Formula	Theory	Remark	0 K thermochemical threshold energy [eV]
gas-phase dissociative electron attachment e⁻ + SiMe2(tBu) → SiMe(tBu) + CH3⁻	r2SCAN-D4//ωB97X-D3(BJ)	not checked against measurements	2.97